Task: estimate the transition-state theory on HSE06-D3(BJ)//r2SCAN+rVV10 result for the reaction O-Fe(C5H5)* + O3 → O-Fe(C5H5O3)* (oxidant's insertion; following O-H* + FeCp2 → O-Fe(C5H5)* + CpH; the grafted Fe is bonded to one O and one OH of the surface) on α-cristobalite SiO₂(101) with single silanols (one OH per surface Si) at 4.9 per nm² (cell cross-section 1.63 nm² parallel to the surface) (remark: not checked against measurements; a barrierless path may exist; one determinant describes ozone poorly).
Answer: lg(r/s⁻¹) per free surface site, gas → TS, 1 Torr, 100 °C 2.9, lg(r/s⁻¹) per free surface site, gas → TS, 1 Torr, 200 °C 2.4, lg(r/s⁻¹) per free surface site, gas → TS, 1 Torr, 300 °C 2.1, lg(r/s⁻¹) per free surface site, gas → TS, 1 Torr, 400 °C 1.9, log k (base 10, s⁻¹) relative to an intermediate as the starting state, T = 100 °C 7.9 and log k (base 10, s⁻¹) relative to an intermediate as the starting state, T = 200 °C 8.8

Task: estimate the transition-state theory on HSE06-D3(BJ)//r2SCAN+rVV10 result for the etch step (*Ge)2(*GeH)Ge• + CCl4(g) → (*Ge)2(*GeH)GeCl + CCl3(g) (the dangling bond taking Cl from CCl4) on germanium (100) surface in the 2×1 reconstruction with one hydrogen atom at each end of every dimer (computational cell spanning 1.28 nm² in the surface plane) (remark: this method missed its lab check on barriers; semilocal DFT tends to lower or remove radicals' barriers).
Answer: common logarithm of the rate in s⁻¹ per empty site for crossing the barrier from the gas at 1 Torr and 250 °C 4.5, common logarithm of the rate in s⁻¹ per empty site for crossing the barrier from the gas at 1 Torr and 600 °C 3.7, log10 k (k in s⁻¹, reaction from the adsorbed state, 25 °C) 11.1, log10 k (k in s⁻¹, reaction from the adsorbed state, 250 °C) 11.7 and log10 k (k in s⁻¹, reaction from the adsorbed state, 600 °C) 12.0